Simulation summary

According to PBEsol, Sc5ZrAg4 (space group P4/mmm) has a density of states N(E) averaged over approximately E_F ± 0.4 eV of 1.077 states/eV per atom.
At the mBEEF level, a neutral Pd-on-Au antisite in Ba2Pd6AuB (space group R-3m) (40-atom cell) shows a density of states N(E) averaged over approximately E_F ± 0.4 eV of 0.280 states/eV per atom.
According to vdW-DF3-opt1, Ca-site Zr in Ca2Pd3Zn (space group #166) (site fraction 1/8) has a density of states N(E) averaged over approximately E_F ± 0.4 eV of 0.459 states/eV per atom.
According to r2SCAN, ZrIBr2 (space group Ama2) (remark: doubtful: the cell's symmetry or starting geometry may have kept it from a lower structure) has a density of states N(E) averaged over approximately E_F ± 0.4 eV of 0.524 states/eV per atom.
According to r2SCAN, ordered Ta0.5Nb0.5Fe3 (space group #123) has a density of states N(E) averaged over approximately E_F ± 0.4 eV of 0.842 states/eV per atom, a spin polarisation of the electronic states near the Fermi level of -84.20 % and a largest local magnetic moment (spin contribution) of 1.968 Bohr magnetons.
At the optB88-vdW level, Bi substituting for Se (site 3 of 6) in NbWMoSe6 (space group Cm) (1 in 18) shows a density of states N(E) averaged over approximately E_F ± 0.4 eV of 0.381 states/eV per atom.
At the r2SCAN+rVV10 level, Sc6As2Se3S (space group C2) shows a density of states N(E) averaged over approximately E_F ± 0.4 eV of 0.455 states/eV per atom.
According to r2SCAN, Co-site Nb in Heusler TaCo2Al (site fraction 1/16) has a density of states N(E) averaged over approximately E_F ± 0.4 eV of 0.299 states/eV per atom, a spin polarisation of the electronic states near the Fermi level of 67.44 %, a total spin magnetic moment of the cell of 12 Bohr magnetons and a largest local magnetic moment (spin contribution) of 1.223 Bohr magnetons.
At the PBEsol level, a neutral Mg-on-As antisite in Mg4Rh7As6 (space group Im-3m) (34-atom cell) shows a density of states N(E) averaged over approximately E_F ± 0.4 eV of 0.308 states/eV per atom.
At the PBEsol level, a neutral vacancy on the Si sublattice in Hf2TiSi2 (space group #127) (30-atom simulation cell) shows a density of states N(E) averaged over approximately E_F ± 0.4 eV of 0.882 states/eV per atom.
At the r2SCAN+SOC level, a neutral Ta-on-Ni antisite in Ta3Ni2 (space group I4/mmm) (25-atom cell) shows a density of states N(E) averaged over approximately E_F ± 0.4 eV of 0.815 states/eV per atom.
At the r2SCAN+SOC level, the neutral Si self-interstitial in SrCaZn2Si2 (space group #164) (24-atom simulation cell) shows a density of states N(E) averaged over approximately E_F ± 0.4 eV of 0.312 states/eV per atom.
According to revTPSS, In-site Hg in Ag5InSn (space group #15) (site fraction 1/4) has a density of states N(E) averaged over approximately E_F ± 0.4 eV of 0.262 states/eV per atom.
According to PBEsol, Ba2ZnAl7 (space group P-4m2) has a density of states N(E) averaged over approximately E_F ± 0.4 eV of 0.302 states/eV per atom.
At the rev-vdW-DF2 level, ordered W0.75Mo0.25Si2 (space group #123) shows a density of states N(E) averaged over approximately E_F ± 0.4 eV of 0.132 states/eV per atom.
According to r2SCAN+SOC, a neutral B interstitial in ScPd14Zn (space group P4/mmm) (32-atom cell) has a density of states N(E) averaged over approximately E_F ± 0.4 eV of 0.877 states/eV per atom.